[DFT (r2SCAN)] Zn2SiTe4 (I-4): bulk modulus B_0 = 37 GPa
[r2SCAN+rVV10] ordered Cd0.75Zn0.25S (#215): ρ_calc = 4.69 g/cm3, formation energy with respect to competing phases = 12 meV atom⁻¹, atomisation energy per atom = 3.07 eV per atom
[DFT (r2SCAN)] La2GdSi2 (#127), (101)-oriented surface: work function φ = 3.02 eV
[TASK] ZnInON (#29): theoretical difference between the minimum direct gap and the fundamental gap with the TASK functional = 0.00 eV
[Boltzmann equation in the hybrid HSE06] Ca2LaSnN (#123): fractional contribution of the wave-like channel to κ_ph at T = 300 K (BTE, HSE06 force constants) = 7.76 %, mean ratio of phonon linewidth to phonon frequency at 300 K from the Boltzmann equation with HSE06 force constants = 5.95 %
[strained cells' levels (r2SCAN, without spin-orbit coupling)] AgCuCdSiTe4 (#82): DP constant for holes = 2.3 eV
[hybrid DFT (HSE06)] Ag2MgGeSe4 (I-4): net magnetization = 0.00 Bohr magnetons per atom
[r2SCAN with independent particles and HSE06's gap, at 589 nm] zircon-type ZrSiO4, gap: HSE06, wavelength: 589, thickness: 500: sub-direct-gap refractive index n(589 nm) = 1.913, optical birefringence at λ = 589 nm (provided ħω is below the direct bandgap) = 0.059
[r2SCAN+rVV10] PbHoCuSe3 (#62) (remark: 4f moments left out): net magnetization = 0.00 Bohr magnetons per atom
[the Boltzmann equation for a metal (r2SCAN, scaled by Ziman's formula, with PBEsol's spin-orbit correction)] HfTiGe4 (Amm2): phonon contribution to the resistivity at 77 K from Ziman's formula with the r2SCAN functional and any spin-orbit coupling (SOC) correction = 4.95 μΩ cm
[DFT (r2SCAN)] zinc-blende CdS: r2SCAN-BTE phonon thermal conductivity at 300 K, maximised over all directions = 15.20 W m-1 K-1
[DFT (r2SCAN)] Ga4Cr2O9 (P-3c1): site magnetic moment (max.) = 2.39 Bohr magnetons, J_s = 0.00 T, energetic preference for ferromagnetism over the lowest-lying alternative ordering = -28 meV per magnetic atom